Calculated properties

| Compound | Method | Nearest-neighbour Rh–Rh spacing (minimum) [Å] |
|---|---|---|
| the Σ3 (441)/(225)[1-10] asymmetric tilt grain boundary in fcc Rh | DFT (r2SCAN) | 2.57 |